With r2SCAN with a full core hole, we obtain for an O atom (neighbours Zn at 1.93 Å (which has 4 O), In at 2.06 Å (6 O), In at 2.12 Å (5 O)) in amorphous InGaZnO4 (defect-free, quenched sample 2, 1 eV broadening, energy scale calibrated to ZnO's measured peak) (remark: not checked against measurements; a learned potential made the glass) a maximum cross-section σ_max of the 1st of 4 O K-edge absorption peaks of 0.75 Mb, an O K-edge XANES peak height (absolute cross section, 2nd of 4 peaks) of 0.85 Mb, an O K-edge XANES intensity at the top of peak 3 of 4 (as a cross section) of 0.95 Mb and a cross section at the 4th of 4 maxima in the O K-edge XANES of 0.37 Mb.
Calculations on an O atom (neighbours Ga at 1.89 Å (which has 4 O), In at 2.11 Å (6 O), Zn at 2.14 Å (4 O), In at 2.25 Å (6 O); 3.95 Å from the defect) at an O vacancy (charge +2; the missing O was bonded to 2 In, 1 Ga and 1 Zn; nearest metals Zn at 2.2 Å, Ga at 2.4 Å, In at 2.4 Å, In at 2.6 Å and Zn at 3.5 Å) in amorphous 2:1:1 indium-gallium-zinc oxide (spectral broadening 1 eV, measured ZnO peak used as the energy calibration standard) with r2SCAN with half a core hole (remark: not checked against measurements; a learned potential made the glass) yield a maximum cross-section σ_max of the 1st of 4 O K-edge absorption peaks of 0.92 Mb, an O K-edge XANES peak height (absolute cross section, 2nd of 4 peaks) of 1.14 Mb, an O K-edge XANES intensity at the top of peak 3 of 4 (as a cross section) of 1.04 Mb and a cross section at the 4th of 4 maxima in the O K-edge XANES of 0.67 Mb.
Calculations on an O atom (neighbours Ga at 1.80 Å (which has 4 O), Ga at 1.83 Å (4 O), In at 2.17 Å (6 O)) in amorphous 4:2:3 indium-gallium-zinc oxide (quenched sample no. 2, free of defects, convolved with a 1 eV broadening function, energies calibrated on the observed peak of ZnO) with LAK with a full core hole on r2SCAN geometries (remark: not checked against measurements; a learned potential made the glass) yield a maximum cross-section σ_max of the 1st of 3 O K-edge absorption peaks of 1.07 Mb, an O K-edge XANES peak height (absolute cross section, 2nd of 3 peaks) of 0.85 Mb and an O K-edge XANES intensity at the top of peak 3 of 3 (as a cross section) of 0.45 Mb.
With LAK with a full core hole on r2SCAN geometries, we obtain for an O atom (neighbours In at 2.04 Å (which has 5 O), In at 2.07 Å (5 O), In at 2.08 Å (5 O)) in amorphous 3:1:2 indium-gallium-zinc oxide (quenched sample no. 3, free of defects, convolved with a 1 eV broadening function, energies calibrated on the observed peak of ZnO) (remark: not checked against measurements; a learned potential made the glass) a maximum cross-section σ_max of the 1st of 2 O K-edge absorption peaks of 0.96 Mb and an O K-edge XANES peak height (absolute cross section, 2nd of 2 peaks) of 0.44 Mb.
Calculations on an O atom (neighbours In at 2.07 Å (which has 5 O), In at 2.18 Å (6 O), In at 2.25 Å (6 O)) in amorphous In-Ga-Zn oxide (In:Ga:Zn = 3:1:1) (defect-free, quenched sample 4, 1 eV broadening, energy scale calibrated to ZnO's measured peak) with r2SCAN with half a core hole (remark: not checked against measurements; a learned potential made the glass) yield a maximum cross-section σ_max of the 1st of 2 O K-edge absorption peaks of 0.84 Mb and an O K-edge XANES peak height (absolute cross section, 2nd of 2 peaks) of 1.18 Mb.
Calculations on an O atom (neighbours Ga at 1.84 Å (which has 5 O), Ga at 1.85 Å (4 O), Zn at 2.12 Å (5 O), Zn at 2.29 Å (5 O)) in amorphous 2:1:2 indium-gallium-zinc oxide (quenched sample no. 4, free of defects, convolved with a 1 eV broadening function, energies calibrated on the observed peak of ZnO) with r2SCAN with a full core hole (remark: not checked against measurements; a learned potential made the glass) yield a maximum cross-section σ_max of the 1st of 2 O K-edge absorption peaks of 1.33 Mb and an O K-edge XANES peak height (absolute cross section, 2nd of 2 peaks) of 1.06 Mb.
Calculations on an O atom (neighbours Ga at 1.80 Å (which has 4 O), Zn at 1.97 Å (4 O), In at 2.13 Å (6 O)) in amorphous 4:1:1 indium-gallium-zinc oxide (quenched sample no. 1, free of defects, convolved with a 1 eV broadening function, energies calibrated on the observed peak of ZnO) with r2SCAN with half a core hole (remark: not checked against measurements; a learned potential made the glass) yield a maximum cross-section σ_max of the 1st of 2 O K-edge absorption peaks of 1.18 Mb and an O K-edge XANES peak height (absolute cross section, 2nd of 2 peaks) of 1.14 Mb.
With r2SCAN with half a core hole, we obtain for an O atom (neighbours In at 2.05 Å (which has 6 O), In at 2.07 Å (5 O), In at 2.11 Å (6 O)) in non-crystalline In₂O₃ (quenched sample no. 1, free of defects, convolved with a 1 eV broadening function, energies calibrated on the observed peak of ZnO) (remark: not checked against measurements; a learned potential made the glass) a maximum cross-section σ_max of the 1st of 3 O K-edge absorption peaks of 1.10 Mb, an O K-edge XANES peak height (absolute cross section, 2nd of 3 peaks) of 1.10 Mb and an O K-edge XANES intensity at the top of peak 3 of 3 (as a cross section) of 0.38 Mb.
Calculations on an O atom (neighbours Zn at 2.07 Å (which has 5 O), Zn at 2.09 Å (4 O), In at 2.12 Å (6 O), In at 2.18 Å (6 O)) in non-crystalline In-Zn oxide of metal composition In:Zn = 1:1 (quenched sample no. 4, free of defects, convolved with a 1 eV broadening function, energies calibrated on the observed peak of ZnO) with r2SCAN with half a core hole (remark: not checked against measurements; a learned potential made the glass) yield a maximum cross-section σ_max of the 1st of 3 O K-edge absorption peaks of 1.08 Mb, an O K-edge XANES peak height (absolute cross section, 2nd of 3 peaks) of 0.79 Mb and an O K-edge XANES intensity at the top of peak 3 of 3 (as a cross section) of 0.65 Mb.
Calculations on an O atom (neighbours Ga at 1.82 Å (which has 4 O), Ga at 1.96 Å (6 O), Zn at 1.97 Å (5 O)) in amorphous 1:2:1 indium-gallium-zinc oxide (quenched sample no. 3, free of defects, convolved with a 1 eV broadening function, energies calibrated on the observed peak of ZnO) with r2SCAN with half a core hole (remark: not checked against measurements; a learned potential made the glass) yield a maximum cross-section σ_max of the 1st of 3 O K-edge absorption peaks of 1.07 Mb, an O K-edge XANES peak height (absolute cross section, 2nd of 3 peaks) of 1.12 Mb and an O K-edge XANES intensity at the top of peak 3 of 3 (as a cross section) of 0.75 Mb.
With LAK with a full core hole on r2SCAN geometries, we obtain for an O atom (neighbours Ga at 1.90 Å (which has 5 O), Zn at 2.07 Å (5 O), In at 2.20 Å (6 O), In at 2.27 Å (7 O)) in amorphous 10:1:1 indium-gallium-zinc oxide (quenched sample no. 3, free of defects, convolved with a 1 eV broadening function, energies calibrated on the observed peak of ZnO) (remark: not checked against measurements; a learned potential made the glass) a maximum cross-section σ_max of the 1st of 3 O K-edge absorption peaks of 0.81 Mb, an O K-edge XANES peak height (absolute cross section, 2nd of 3 peaks) of 0.78 Mb and an O K-edge XANES intensity at the top of peak 3 of 3 (as a cross section) of 0.77 Mb.
Calculations on an O atom (neighbours Ga at 1.89 Å (which has 4 O), Zn at 1.97 Å (5 O), Zn at 2.06 Å (4 O), In at 2.63 Å (6 O); 2.02 Å from the defect) at an O vacancy (charge +2; the missing O was bonded to 2 In and 2 Zn; nearest metals Zn at 2.0 Å, In at 2.4 Å, In at 2.4 Å, Zn at 3.0 Å and Ga at 3.4 Å) in amorphous 1:1:2 indium-gallium-zinc oxide (spectral broadening 1 eV, measured ZnO peak used as the energy calibration standard) with r2SCAN with a full core hole (remark: not checked against measurements; a learned potential made the glass; includes a lasting rearrangement of the glass) yield a maximum cross-section σ_max of the 1st of 2 O K-edge absorption peaks of 0.85 Mb and an O K-edge XANES peak height (absolute cross section, 2nd of 2 peaks) of 0.96 Mb.